First-principles data

Task: estimate the DFT (LDA) result for NiAs-type MgS.
Answer: total energy per atom referenced to the zinc-blende (B3) structure -58.92 meV per atom